DFT results

We ran r²SCAN on MgRhZn2 intermetallic [I4/mmm, No. 139] (remark: metallic, and in good metals electrons carry most of the heat) and found that its bulk over shear modulus is 2.64, its longitudinal sound speed is 4.93 km/s, its transverse sound speed is 2.48 km/s, its mean sound speed is 2.78 km/s, its Debye temperature is 341 K and its minimum lattice thermal conductivity is 0.94 W/(m K).

We ran r²SCAN+rVV10 on Sr3Bi2 intermetallic [R-3, No. 148] (remark: metallic, and in good metals electrons carry most of the heat) and found that its bulk over shear modulus is 1.65, its longitudinal sound speed is 3.09 km/s, its transverse sound speed is 1.79 km/s, its mean sound speed is 1.98 km/s, its Debye temperature is 173 K and its minimum lattice thermal conductivity is 0.32 W/(m K).

When C7H12N2O3 [P-1, No. 2] is calculated with r²SCAN+rVV10, the bulk over shear modulus is 3.74, the longitudinal sound speed is 3.69 km/s, the transverse sound speed is 1.64 km/s, the mean sound speed is 1.85 km/s, the Debye temperature is 272 K and the minimum lattice thermal conductivity is 0.95 W/(m K).

We ran r²SCAN on Ba4PtO (barium platinum oxide) [Cmcm, No. 63] (remark: metallic, and in good metals electrons carry most of the heat) and found that its bulk over shear modulus is 2.15, its longitudinal sound speed is 2.35 km/s, its transverse sound speed is 1.26 km/s, its mean sound speed is 1.41 km/s, its Debye temperature is 118 K and its minimum lattice thermal conductivity is 0.21 W/(m K).

We ran r²SCAN on Ag2PdF5 (silver palladium fluoride) [C2/c, No. 15] and found that its bulk over shear modulus is 4.08, its longitudinal sound speed is 3.63 km/s, its transverse sound speed is 1.56 km/s, its mean sound speed is 1.76 km/s, its Debye temperature is 216 K and its minimum lattice thermal conductivity is 0.64 W/(m K).

When Sr6MgAg intermetallic [I4/mmm, No. 139] is calculated with r²SCAN (remark: metallic, and in good metals electrons carry most of the heat), the bulk over shear modulus is 1.67, the longitudinal sound speed is 3.04 km/s, the transverse sound speed is 1.76 km/s, the mean sound speed is 1.95 km/s, the Debye temperature is 164 K and the minimum lattice thermal conductivity is 0.29 W/(m K).

We ran r²SCAN on Mg2HfS4 [P4122] and found that its bulk over shear modulus is 2.56, its longitudinal sound speed is 5.30 km/s, its transverse sound speed is 2.68 km/s, its mean sound speed is 3.01 km/s, its Debye temperature is 322 K and its minimum lattice thermal conductivity is 0.77 W/(m K).

When Li3GaGeO5 [Pna21, No. 33] is calculated with r²SCAN, the bulk over shear modulus is 1.78, the longitudinal sound speed is 6.22 km/s, the transverse sound speed is 3.52 km/s, the mean sound speed is 3.92 km/s, the Debye temperature is 531 K and the minimum lattice thermal conductivity is 1.5 W/(m K).

We ran r²SCAN on SrY3Al8 intermetallic [R3m, No. 160] (remark: metallic, and in good metals electrons carry most of the heat) and found that its bulk over shear modulus is 1.33, its longitudinal sound speed is 6.33 km/s, its transverse sound speed is 3.88 km/s, its mean sound speed is 4.28 km/s, its Debye temperature is 463 K and its minimum lattice thermal conductivity is 1.0 W/(m K).

We ran r²SCAN on Sr2ScO3F [P4/nmm, No. 129] and found that its bulk over shear modulus is 2.08, its longitudinal sound speed is 6.16 km/s, its transverse sound speed is 3.33 km/s, its mean sound speed is 3.72 km/s, its Debye temperature is 449 K and its minimum lattice thermal conductivity is 1.2 W/(m K).

When Sr2PtGa3 intermetallic [Pmm2, No. 25] is calculated with r²SCAN (remark: metallic, and in good metals electrons carry most of the heat), the bulk over shear modulus is 2.15, the longitudinal sound speed is 3.63 km/s, the transverse sound speed is 1.94 km/s, the mean sound speed is 2.17 km/s, the Debye temperature is 221 K and the minimum lattice thermal conductivity is 0.49 W/(m K).

When Mg2PdAu intermetallic [P4/mmm, No. 123] is calculated with r²SCAN (remark: metallic, and in good metals electrons carry most of the heat), the bulk over shear modulus is 2.86, the longitudinal sound speed is 4.04 km/s, the transverse sound speed is 1.97 km/s, the mean sound speed is 2.22 km/s, the Debye temperature is 259 K and the minimum lattice thermal conductivity is 0.68 W/(m K).